Calculated properties

DD-PBE0 predicts that Mg4ZnO5 (space group R-3m) has a computed E_g of 6.43 eV. HSE06 gives InGa6P4Sb3 (space group Cm) (on the lattice of InGa6As4Sb3) a computed E_g of 0.35 eV. evGW0@r²SCAN gives MgHg2ZnTe4 (space group Pmm2) a computed E_g of 1.19 eV. HSE06 gives CuNiIn3 (space group P3m1) a computed E_g of 0.00 eV.